1. MgLi2GeSe2S2 (#5): B3PW91 excess enthalpy over a mechanical mixture of I-4 Li2MgGeS4 and I-4 Li2MgGeSe4 5.266 meV/atom